r²SCAN run on Bi5Ru2O12 (space group C2/m) finished: mass density = 8.73 g cm⁻³, energy above the convex hull of competing phases = 22 meV atom⁻¹, E_coh = 4.29 eV per atom